Calculated properties

Si(100)-(2×1), with one H on each dimer atom, reaction Ru(chd)(CO)3 → Ru(chd)(CO)2* + CO (Ru(chd)(CO)3 = tricarbonyl(1,3-cyclohexadiene)ruthenium), 1.18 nm² cell; r2SCAN+rVV10 (remark: not checked against measurements); E(adsorbed products) − E(separated reactants): 0.35 eV; energy of the separated products relative to the separated reactants: 0.49 eV; desorption energy of the gaseous by-product: 0.14 eV
GaN, Ni interstitial defect (Ni_i), ground-state configuration in each charge state; HSE06 (remark: not checked against measurements); minimum principal component of the elastic dipole tensor for q = 0 (positive = expansive): 14.6 eV; P2 (q = 0), elastic dipole tensor eigenvalue with P1 ≤ P2 ≤ P3 (positive for expansion): 14.9 eV; largest eigenvalue of the defect force-dipole tensor at charge 0 (positive when the defect expands the lattice): 18.6 eV
4H-SrCeO3, unstressed; HSE06 on r2SCAN+rVV10 geometries (remark: not checked against measurements; the 4H hexagonal cell is probably only metastable; the 4H hexagonal cell's phonons weren't tested); ΔE vs. perovskite: 467.4 meV per formula unit
O-vacancy defect near the Al2O3–4H-SiC(0001) interface, 0.8 Å into the amorphous Al2O3 from interface 1, the Si face, (0001), of 4H-SiC against Al2O3, at a site bonded to 1 Al + 1 Si; HISS (remark: one site in one model; a metastable level in HSE06; a lower structure may be missing; the same calculation in HSE06 missed its lab check); +2/+1 CTL referenced to the 4H-SiC VBM: 1.58 eV
alpha-quartz SiO2 [P3221], P on O's site, in its lowest form at each charge; HSE06 (remark: not checked against measurements); ΔE_form at ε_vol = -1.5% (hydrostatic), q = -1, EF at VBM: 88 meV; ΔE_form at ε_vol = +1.5% (hydrostatic), q = -1, EF at VBM: -86 meV; E_form(ε_biax = -2%) − E_form(ε_biax = 0), (001) plane, q = -1, EF = EV: 243 meV; E_form(ε_biax = +2%) − E_form(ε_biax = 0), (001) plane, q = -1, EF = EV: -245 meV; formation energy at -1% strain under [100] uniaxial stress relative to the unstrained crystal, charge state -1, energetically most favourable orientation, Fermi level at the valence band maximum: 44 meV; formation energy at +1% strain under [100] uniaxial stress relative to the unstrained crystal, charge state -1, energetically most favourable orientation, Fermi level at the valence band maximum: -92 meV
Sc-doped wurtzite AlN with Sc on 16.7% of cation sites, uniform switching path through layered-hexagonal, (0001) film, ε_biax = +3%, one quasirandom Al40Sc8N48 cell; PBEsol; half the switched polarization along c: 103.1 μC/cm²
bare (0001) face of ruthenium, reaction Ru(dmbd)(CO)3 → Ru(dmbd)(CO)2* + CO* (Ru(dmbd)(CO)3 = tricarbonyl(2,3-dimethylbutadiene)ruthenium) at a full inhibitor layer of butanal (bound by butanal → C4H7O* + ½ H2; 3.8 per nm²), less one molecule per cell,, supercell area of 1.57 nm²; rev-vdW-DF2//r2SCAN+rVV10 (remark: not checked against measurements; a higher saddle may lie on the way; an unconfirmed saddle; the inhibitors move aside, over an unknown barrier); TS energy relative to separated reactants: -2.39 eV
gas-phase dissociative electron attachment e⁻ + Ge(O)Me → GeMe⁻ + O; CCSD(T)//ωB97X-D3(BJ) (remark: not checked against measurements); 0 K thermochemical threshold energy: 3.86 eV